* 0.25 ML O(hcp)/Ru(0001)-(2×2), C atom (bonded to 2 H, C and Al; one of 3 alike) of intact adsorbed AlEt3, areal coverage of 0.99 per square nanometer: r2SCAN ΔSCF on r2SCAN+rVV10 geometries (remark: its lab check passed, but had no case like this) core-level C 1s binding energy (from the Fermi level, calibrated to one measured line) 282.84 eV
* the second transition state in the aqueous cleavage of the Si-C bond of Si(OH)3-CH3 (a cluster model of a low-k organosilicate) by water (helped by ethylenediamine), 3 further explicit waters, etchant at 1 mol/L, associative path; at this point: Si-C breaks and H transfer: ωB97M-V/SMD//B3LYP-D4 Si-C Wiberg bond order (bond to the leaving group) 0.19, intrinsic atomic orbital charge on the central Si 1.87 e, intrinsic atomic orbital charge on the leaving C -1.08 e